Simulation summary

V6WRu5 (Cmmm); r2SCAN; bulk elastic modulus 256 GPa
Sc5ZrRu6 (Immm); r2SCAN; formation energy -0.61 eV atom⁻¹
C2H6MgO6 (Pbca); r²SCAN+rVV10; elastic stiffness constant C44 52.9 GPa; elastic stiffness constant C55 15.4 GPa; elastic stiffness constant C66 13.2 GPa
Ni14GeSb (P4/mmm); r2SCAN; electron occupation of the 3d subshell per nickel atom 8.8; occupied Ni 3d band center relative to the Fermi level -2.23 eV; electron occupation of the 4s subshell per germanium atom 1.5; occupied Ge 4s band center relative to the Fermi level -9.79 eV; electron occupation of the 4p subshell per germanium atom 3.2; occupied Ge 4p band center relative to the Fermi level -4.81 eV
MgCrO3 (P-1); r²SCAN+U; Curie temperature 46 K; MFA critical temperature T_c 110 K; Curie-Weiss temperature θ_CW 110 K; magnon bandwidth 61 meV; spin stiffness D 29 meV Å²; exchange stiffness constant 0.47 pJ/m
C18H10N2O (P-1); r²SCAN+rVV10 shifted to the HSE06 gap; calculated offset of the absorption onset above the band gap 0.06 eV; optical absorption edge at 10 μm⁻¹ (direct transitions only) 2.71 eV; α_direct at λ = 589 nm 0.00 per μm; ideal solar conversion efficiency of a 0.5 micron thick PV cell without phonon-assisted absorption 9.8 %
Ba2CuTaS6 (P-3m1); r2SCAN; ρλ figure of merit along the worst transport axis 141 ×10⁻¹⁶ Ω m²
Ag5Au2In (Pbam); r2SCAN; density of states at the Fermi level 0.25 per eV per atom